SrCr10O15 (Cmce) was studied in r²SCAN+U shifted to the HSE06 gap, where its calculated onset above band gap equals 0.08 eV, its onset of direct absorption at 10 per μm equals 1.15 eV and its efficiency of an ideal solar cell 0.5 μm thick by direct absorption equals 27.8 %.
Within r²SCAN shifted to the HSE06 gap + spin-orbit coupling, GeH2At2 (C2/m) is found to have a refractive index at long wavelengths of 2.88, an electronic permittivity of 8.31, a refractive index at 589 nm of 4.13, a birefringence at long wavelengths of 0.479, a birefringence at 589 nm of 1.734 and an onset of direct absorption at 1 per μm of 1.88 eV.